Computed values

Task: estimate the r2SCAN+rVV10 result for a free-standing brookite TiO2(111) slab with 3 cation layers (indexed on a 9.2 × 5.4 × 5.1 Å cell, bare) (remark: not checked against measurements).
Answer: surface stress component parallel to the 7.47 Å lattice vector (positive = tensile) 0.71 N/m, surface stress ⊥ 7.47 Å cell edge (+ tensile, − compressive) -0.62 N/m and magnitude of the surface shear stress along the 7.47 Å cell edge 0.19 N/m